Simulation summary

PBEsol on HSE06 geometries gives a complex of a silicon-for-hafnium substitution and a titanium-for-hafnium substitution (Si(Hf)–Ti(Hf)) in m-HfO₂ (charge -1, spin 1/2, about C1 symmetry, nucleus: Hf with 7 O at 2.06 to 2.24 Å, 3.34 Å from the atom with the most spin) (remark: hardly checked against measurements for such a metal; the isotropic part lacks core polarization) an A_iso(¹⁷⁷Hf) of 7.26 MHz and a dipolar ¹⁷⁷Hf hyperfine coupling constant T (A∥ = a_iso + 2T) of -0.20 MHz.